Task: estimate the transition-state theory on rev-vdW-DF2//r²SCAN+rVV10 (no better than guessing on published processes) result for the initial uptake of Hf(NO3)4 after the inhibitor bis(dimethylamino)dimethylsilane (100 Pa; a full layer wherever it stays) on W(110) (clean) vs. a-SiO₂ (4.1 OH nm⁻²) (P_prec = 10 Pa) (remark: this method missed its lab check on sticking probabilities; first steps on ideal surfaces, not a film's selectivity; one patch of a glass that a learned potential made; the slab has a lower form; this approach missed its lab check on selectivity; uptake on SiO2 is rough; uptake on W(110) may be too high).
Answer: orders of magnitude by which uptake on W(110) is faster than on SiO₂ at 150 °C 14.0 and orders of magnitude by which uptake on W(110) is faster than on SiO₂ at 250 °C 12.5